First-principles data

SrPd$_{4}$Bi$_{2}$ (P4$_{2}$/mnm) by DFT (r2SCAN) => density 10.30 g cm⁻³, formation energy with respect to competing phases 37 meV atom⁻¹, cohesive energy of the solid 3.72 eV atom⁻¹, electronic density of states at the Fermi level N(E$_{F}$) 0.41 per eV per atom